First-principles data

Task: estimate the HSE06+SOC result for electron carriers in anatase (TiO2).
Answer: Seebeck coefficient at 300 K (doping 1e+18 per cm³) -475 μV/K, Seebeck coefficient at 300 K (doping 1e+19 per cm³) -280 μV/K, Seebeck coefficient at 300 K (doping 1e+20 per cm³) -111 μV/K and Seebeck coefficient at 300 K (doping 1e+21 per cm³) -28 μV/K

Q: What does HSE06+SOC give for electrons in Sr2ScAlS5 (Cmc21)?
A: The Seebeck coefficient at 300 K (doping 1e+18 per cm³) is -449 μV/K, the Seebeck coefficient at 300 K (doping 1e+19 per cm³) is -256 μV/K, the Seebeck coefficient at 300 K (doping 1e+20 per cm³) is -100 μV/K and the Seebeck coefficient at 300 K (doping 1e+21 per cm³) is -16 μV/K.

Q: What does r²SCAN+SOC give for positive charge carriers (holes) in Y3Au3Sb4 (I-43d) (remark: The undoped crystal's own electrons and holes change the coefficient by 10 μV/K or more up to 10¹⁸ per cm³ at 600 K and up to 10¹⁹ at 900 K, and the second set's often at heavier doping and lower temperature too. Those values, of which some even have their sign reversed, hang on the gap, and on giving electrons and holes the same relaxation time. r2SCAN usually makes a gap too narrow. HSE06 gives these bands a gap of 0.86 eV)?
A: The Seebeck coefficient at 300 K (doping 1e+18 per cm³) is 637 μV/K, the Seebeck coefficient at 300 K (doping 1e+19 per cm³) is 439 μV/K, the Seebeck coefficient at 300 K (doping 1e+20 per cm³) is 246 μV/K and the Seebeck coefficient at 300 K (doping 1e+21 per cm³) is 85 μV/K.

Task: estimate the r²SCAN+SOC result for holes in Ba2SrAl2As4 (C2/m) (remark: The undoped crystal's own electrons and holes change the coefficient by 10 μV/K or more up to 10¹⁸ per cm³ at 600 K and up to 10¹⁹ at 900 K, and the second set's often at heavier doping and lower temperature too. Those values, of which some even have their sign reversed, hang on the gap, and on giving electrons and holes the same relaxation time. r2SCAN usually makes a gap too narrow. HSE06 gives these bands a gap of 0.76 eV).
Answer: Seebeck coefficient at 300 K (doping 1e+18 per cm³) 521 μV/K, Seebeck coefficient at 300 K (doping 1e+19 per cm³) 326 μV/K, Seebeck coefficient at 300 K (doping 1e+20 per cm³) 153 μV/K and Seebeck coefficient at 300 K (doping 1e+21 per cm³) 39 μV/K